First-principles data

ordered GaAs0.4Sb0.6 (R3m, #160), -3% uniaxial strain along [0001]
functional: PET-OMAD-S (machine-learned potential)
energy relative to the unstrained cell: 6.948 meV/atom
uniaxial stress, positive in tension: -2.828 GPa

ordered W0.5Mo0.5S2 (P-3m1, #164), +0.5% biaxial strain in the (0001) plane
functional: PBE+D3(BJ)
energy relative to the unstrained cell: 0.680 meV/atom
mean in-plane stress, positive in tension: 1.449 GPa

ordered Si0.5Ge0.5 (P3m1, #156), +1.6% biaxial strain in the (0001) plane
functional: Tersoff (force field)
energy relative to the unstrained cell: 6.628 meV/atom
mean in-plane stress, positive in tension: 3.046 GPa

ordered CuGa0.5Al0.5O2 (P-3m1, #164), +3% biaxial strain in the (0001) plane, other dimensions held
functional: PBE
energy relative to the unstrained cell: 18.40 meV/atom
mean in-plane stress, positive in tension: 8.499 GPa

InGa3B4O12 (R32), -2.4% biaxial strain in the (0001) plane
functional: PBE
remark: doubtful
energy relative to the unstrained cell: 16.89 meV/atom

ordered Hg0.5Zn0.5Se (R3m, #160), +2% biaxial strain in the (0001) plane, other dimensions held
functional: Stillinger-Weber (force field)
energy relative to the unstrained cell: 9.049 meV/atom
mean in-plane stress, positive in tension: 2.769 GPa

Ir3TaO8 (Cmmm, #65), -2.25% uniaxial strain along [001], other dimensions held
functional: SevenNet-l3i5 (machine-learned potential)
energy relative to the unstrained cell: 8.041 meV/atom
uniaxial stress, positive in tension: -10.16 GPa

L12 NiFe3, +1% uniaxial strain along [001], other dimensions held
functional: EAM (force field)
energy relative to the unstrained cell: 0.774 meV/atom
uniaxial stress, positive in tension: 2.308 GPa

LaNiGa2 (Cmmm), +0.75% biaxial strain in the (001) plane
functional: MACE-MPA-0 (machine-learned potential)
energy relative to the unstrained cell: 1.151 meV/atom
mean in-plane stress, positive in tension: 1.204 GPa

VAl3O6 (R3), -1% biaxial strain in the (0001) plane
functional: PET-OMat-S+D3(BJ) (machine-learned potential)
energy relative to the unstrained cell: 2.840 meV/atom
mean in-plane stress, positive in tension: -5.119 GPa

ordered Sc0.75Al0.25N (Cmmm, #65), -1% uniaxial strain along [001]
functional: PBEsol
energy relative to the unstrained cell: 1.347 meV/atom
uniaxial stress, positive in tension: -4.146 GPa

ordered YSc0.5In0.5N2 (C2/m, #12), -1% biaxial strain in the (100) plane
functional: PET-MAD-S 1.6 (machine-learned potential)
energy relative to the unstrained cell: 3.220 meV/atom
mean in-plane stress, positive in tension: -3.945 GPa

Cu5AgCl6 (P3m1, #156), +0.75% uniaxial strain along [11-20]
functional: LDA
energy relative to the unstrained cell: 0.070 meV/atom
uniaxial stress, positive in tension: 0.211 GPa

tetragonal perovskite TiBaO3, +2% biaxial strain in the (001) plane, other dimensions held
functional: PET-OMat-S (machine-learned potential)
energy relative to the unstrained cell: 11.36 meV/atom
mean in-plane stress, positive in tension: 6.379 GPa

Ni2Co2WSi7 (R3m, #160), +0.5% biaxial strain in the (0001) plane
functional: SevenNet-l3i5 (machine-learned potential)
energy relative to the unstrained cell: 0.449 meV/atom
mean in-plane stress, positive in tension: 1.081 GPa

Al2GaPAs2 (I-4m2, #119), +1% biaxial strain in the (001) plane
functional: PET-OMAD-S (machine-learned potential)
energy relative to the unstrained cell: 1.390 meV/atom
mean in-plane stress, positive in tension: 1.011 GPa

HfMoN2 (P-3m1), +1.6% biaxial strain in the (10-10) plane, other dimensions held
functional: PBE
energy relative to the unstrained cell: 12.68 meV/atom
mean in-plane stress, positive in tension: 11.04 GPa

WS2, 2D sheet, +2% biaxial strain in its plane
functional: PBE
energy relative to the unstrained cell: 10.38 meV/atom
mean in-plane stress, positive in tension: 2.613 N/m

Cd5ZnS3Se3 (P3m1), -1% biaxial strain in the (0001) plane
functional: PBE+D4
energy relative to the unstrained cell: 1.351 meV/atom
mean in-plane stress, positive in tension: -0.824 GPa

Sn2Si6C7Ge (P3m1, #156), -3% biaxial strain in the (0001) plane
functional: PET-MAD-S 1.6 (machine-learned potential)
energy relative to the unstrained cell: 24.91 meV/atom
mean in-plane stress, positive in tension: -7.997 GPa

zinc-blende InSb (F-43m, #216), +1% uniaxial strain along [001]
functional: optB88-vdW
energy relative to the unstrained cell: 0.378 meV/atom
uniaxial stress, positive in tension: 0.340 GPa

ordered GaSe0.5S0.5 (P3m1, #156), -1% uniaxial strain along [11-20]
functional: PET-OMat-S+D3(BJ) (machine-learned potential)
energy relative to the unstrained cell: 0.725 meV/atom
uniaxial stress, positive in tension: -1.034 GPa

ordered Hf0.5Ti0.5S2 (P-3m1, #164), +2% biaxial strain in the (0001) plane
functional: LDA
energy relative to the unstrained cell: 8.519 meV/atom
mean in-plane stress, positive in tension: 3.486 GPa

ordered WS1.5Se0.5 (Cm, #8), +2% biaxial strain in the (100) plane, other dimensions held
functional: PET-OMAD-S+D3(BJ) (machine-learned potential)
energy relative to the unstrained cell: 13.08 meV/atom
mean in-plane stress, positive in tension: 5.910 GPa

ordered Sc0.25Ga0.25Al0.5N (Pm, #6), +3% biaxial strain in the (010) plane
functional: r2SCAN
energy relative to the unstrained cell: 23.16 meV/atom
mean in-plane stress, positive in tension: 10.51 GPa

palmierite-type Ba3Nb2O8 (R-3m), +4.5% uniaxial strain along [1-100], other dimensions held
functional: MACE-MPA-0 (machine-learned potential)
energy relative to the unstrained cell: 7.628 meV/atom
uniaxial stress, positive in tension: 2.530 GPa

cubic ZrBaO3 (Pm-3m, #221), +2.25% uniaxial strain along [001]
functional: PET-OMat-S (machine-learned potential)
energy relative to the unstrained cell: 5.499 meV/atom
uniaxial stress, positive in tension: 5.000 GPa

L12 Cu3Pd, -4.5% biaxial strain in the (001) plane
functional: MEAM (force field)
energy relative to the unstrained cell: 26.07 meV/atom
mean in-plane stress, positive in tension: -8.566 GPa

ordered Cd0.6Hg0.4S0.4Te0.6 (Cm, #8), +3% biaxial strain in the (001) plane
functional: r2SCAN
remark: doubtful: it includes the strain energy of another functional's geometry
energy relative to the unstrained cell: -4.349 meV/atom

MnCdTe2 (Cm, #8), +3% uniaxial strain along [100]
functional: SevenNet-l3i5 (machine-learned potential)
energy relative to the unstrained cell: 2.973 meV/atom
uniaxial stress, positive in tension: 0.969 GPa

BN, sheet, -1.2% uniaxial strain along a shortest lattice vector
functional: LDA
energy relative to the unstrained cell: 3.792 meV/atom
uniaxial stress, positive in tension: -3.496 N/m

GaIn2S3 (Immm, #71), +1.5% biaxial strain in the (001) plane
functional: PET-OMat-S (machine-learned potential)
energy relative to the unstrained cell: 2.538 meV/atom
mean in-plane stress, positive in tension: 1.203 GPa